DFT results

Ba1 Ge1 Ir2 Si1 in #107 / r2SCAN / magnetic moment: 0.0 Bohr magnetons per atom
La2 O4 Pr2 Se3 in #38 / HSE06 (remark: 4f moments left out) / magnetic moment: 0.0 Bohr magnetons per atom
Ga5 Hg4 In3 S16 in #82 / r2SCAN / magnetic moment: 0.0 Bohr magnetons per atom
Ba1 Ca1 F6 Rb2 in #4 / r2SCAN / magnetic moment: 0.0 Bohr magnetons per atom